Simulation summary

At the r2SCAN level, PtNi$_{2}$Ga intermetallic (I$\bar{4}$m2) shows a formation enthalpy of -0.36 eV atom⁻¹. According to r2SCAN+D3(BJ), alpha-Bi2SeO5 (Aem2) (-0.8% biaxial strain in the (100) plane) has a lowest zone-center optical phonon frequency (negative if imaginary) of 20.89 cm⁻¹. At the r2SCAN level, TaNbAl$_{6}$ intermetallic (P4/mmm) (cell parameters taken from TaNbW$_{6}$) shows a theoretical band gap of 0.00 eV. According to PBEsol, Br$_{6}$Li$_{2}$RbSb (R$\bar{3}$) ((0001) plane strained biaxially by +1.6%, remaining dimensions unchanged) has a theoretical band gap of 2.85 eV. According to AM05, AgPdAl$_{2}$ intermetallic (Fm$\bar{3}$m) has a formation enthalpy of -0.48 eV atom⁻¹. At the PET-OMAD-S (machine-learned potential) level, SrScGa intermetallic (P4/nmm) shows a VRH shear modulus G of 19.74 GPa, a Young's modulus E in the Hill approximation of 50.38 GPa, a C$_{11}$ of 74.94 GPa, a C$_{12}$ of 9.35 GPa, a C$_{13}$ of 28.07 GPa and a C$_{33}$ of 56.93 GPa. At the HSE06 level, IrSbP (P21/c) (+1.5% biaxial strain in the (001) plane) shows a theoretical band gap of 1.40 eV. According to HSE06, NiTi martensite (ε_[100] = -1%, uniaxial) has an electronic DOS in a window of about ±0.2 eV centered on the Fermi energy of 0.245 states/eV per atom, an average Fermi velocity of 4.116 10⁵ m/s, a strain energy per atom of 0.645 meV atom⁻¹ and a uniaxial normal stress (compression negative) of -1.893 GPa. At the r2SCAN+SOC level, La$_{3}$Au$_{2}$Zn intermetallic (P4/mmm) shows a theoretical band gap of 0.00 eV. According to PBEsol, VFeF6 (R-3) has a lowest zone-center optical phonon frequency (negative if imaginary) of 46.54 cm⁻¹. At the vdW-DF level, BrI$_{2}$K$_{2}$Na (Immm) shows a VRH shear modulus G of 8.15 GPa, a Young's modulus E in the Hill approximation of 20.95 GPa, a highest Γ-point phonon frequency of the simulation cell of 152.1 cm⁻¹, a Poisson's ratio (Voigt–Reuss–Hill average) of 0.285, a polycrystalline P-wave velocity of 3.005 km s⁻¹ and a polycrystalline transverse sound velocity of 1.647 km s⁻¹. According to B3PW91, Al$_{4}$As$_{4}$MgSe (R3m) has a theoretical direct gap E$_{g}$,dir of 2.870 eV. According to HSE06, NbRuIr (P63/mmc) has a cell volume per atom of 15.1 A^3/atom. At the r2SCAN level, B$_{2}$Ba$_{2}$O$_{6}$Sr (R$\bar{3}$m) shows a formation enthalpy of -3.05 eV atom⁻¹. According to PBEsol+SOC, SrInGaSe4 (I222) has a theoretical band gap of 1.87 eV. According to r2SCAN, Rb$_{3}$InH$_{6}$ (rubidium indium hydride) (Fm$\bar{3}$m) (cell parameters taken from Rb$_{3}$RhH$_{6}$) has a lowest zone-center optical phonon frequency (negative if imaginary) of -298.3 cm⁻¹, a mean clamped-ion dielectric constant of 3.352, a direction-averaged n(0) of 1.831 and a birefringence (n$_{e}$ − n$_{o}$) of 0.000.